Computed values

crystal & symmetry & method & remark & minimum optical phonon frequency ω$_{min}$ at the Γ point (imaginary modes negative) [1/cm] \\
\hline
cubic Sr$_2$MgZn & Fm$\bar{3}$m & SevenNet-0 (machine-learned potential) & - & 45.63 \\
Ti4AuAsN2 & P-6m2 & GGA-PBEsol & - & 79.70 \\
monoclinic Sc$_6$CN$_2$ & C2/m & PET-OMAD-S (machine-learned potential) & - & 162.8 \\
CoPt2Ni2 & R3m & MACE-MPA-0 (machine-learned potential) & - & 45.25 \\
monoclinic Na$_2$TlAs & P2$_1$/m & GGA-PBEsol & - & 38.52 \\
monoclinic PdNi$_3$ & C2/m & GGA-PBEsol & - & 138.4 \\
trigonal BaIrPtO$_6$ & P312 & GGA-PBEsol & doubtful & 85.51 \\
rhombohedral ordered In₀.₂Ga₀.₂Al₀.₆Sb & R3m & MACE-MPA-0 (machine-learned potential) & - & 31.30 \\
orthorhombic CsRbAu$_2$ & Amm2 & PET-OMat-S (machine-learned potential) & - & 35.87 \\
tetragonal K$_3$InBr$_4$ & I4/mmm & GGA-PBEsol & - & 15.87 \\
tetragonal La$_5$AgZn$_4$ & P4/mmm & GGA-PBEsol & - & 38.37 \\
orthorhombic CoAl$_2$TeO$_8$ & Cmmm & PET-OMat-S (machine-learned potential) & - & 115.2 \\
monoclinic TiGeTe$_6$ & C2/m & PET-OMat-S+D3(BJ) (machine-learned potential) & - & 23.14 \\
hexagonal Ta$_2$Mn$_3$Si & P6$_3$/mmc & GGA-PBEsol & - & 83.77 \\
tetragonal ScZrTiAl & P4/nmm & MACE-MPA-0 (machine-learned potential) & - & 112.8 \\
trigonal SrLaPt$_2$As$_2$ & P$\bar{3}$m1 & GGA-PBEsol & - & 39.37 \\
trigonal RuRh$_3$Co$_2$ & P3m1 & GGA-PBEsol & - & 74.90 \\
Sc4Co & I4/m & PET-OMat-S (machine-learned potential) & - & 77.81 \\
tetragonal YPtZnAl$_2$ & I4mm & PET-MAD-S 1.6 (machine-learned potential) & - & 87.64 \\
cubic KNa$_2$P & Fm$\bar{3}$m & PET-OMat-S (machine-learned potential) & - & 113.3 \\
tetragonal HfTiCu & P4/mmm & PET-MAD-S 1.6 (machine-learned potential) & - & 74.76 \\
BiSb3Se6 & P21/m & GGA-PBEsol & - & 22.92 \\
orthorhombic WRuCu$_2$Al$_6$ & Amm2 & PET-OMAD-S (machine-learned potential) & - & 57.22 \\
monoclinic Y$_2$Pt$_6$Si & C2/m & GGA-PBEsol & - & 55.59 \\